According to RPBE + transition-state theory with r2SCAN vibrations, Ni2Si (Pnma) (0.2 at.% excess Si) (remark: the same calculation in r2SCAN missed its lab check on diffusion in compounds; a lower path may exist) has an activation energy for net-transport (non-tracer) diffusion of whole formula units along the b axis at 300 °C of 0.83 eV, a log10 of the mass-transport (not tracer) diffusion coefficient of whole formula units in cm²/s at 100 °C along the b axis of -19.3, a log10 of the mass-transport (not tracer) diffusion coefficient of whole formula units in cm²/s at 300 °C along the b axis of -14.8 and a log10 of the mass-transport (not tracer) diffusion coefficient of whole formula units in cm²/s at 400 °C along the b axis of -13.7.
At the DFT-r2SCAN level, F_O in amorphous In-Ga oxide (In:Ga = 2:1) (O site originally coordinated by four In atoms at 2.08, 2.14, 2.15 and 2.40 Å) (remark: a learned potential made the glass; not checked against measurements; one site in one model) shows an incorporation energy of ½F2 into the O vacancy (initial charge 0, final charge +1, Fermi energy at the CBM, negative if exothermic) of -5.24 eV and an incorporation energy of ½F2 into the O vacancy (initial charge +2, final charge +1, Fermi energy at the CBM, negative if exothermic) of -4.54 eV.
At the LAK on r2SCAN geometries level, an In atom (bonded to 6 O at 2.08 to 2.27 Å) in amorphous indium zinc oxide with an atomic In:Zn ratio of 2:1 (defect-free, melt-quenched sample 1) (remark: such values missed their lab check, which had only other elements; a learned potential made the glass) shows a ¹¹⁵In quadrupolar coupling constant C_Q of 112 MHz.
At the r2SCAN+rVV10 level, tetragonal (P42/nmc) HfO2 with Si on 6.25% of the cation sites, with the dopants filling adjacent cation planes in turn, normal to the polar phase's b axis (stress-free, Hf30Si2O64 cell) shows a ρ of 10.254 g/cc and an effective polar phonon frequency ω_eff of 184 cm^-1.